First-principles data

1. S substituting for Al at the Σ11 (113)[1-10] symmetric tilt grain boundary in L12 Al3Sc, solute coverage 1.81 atoms/nm²: r2SCAN minimum S-Sc distance 2.47 Å, minimum S-Al distance 2.58 Å, Bader partial charge on the S solute -1.55 e, dilation normal to the GB plane relative to the clean GB 0.04 Å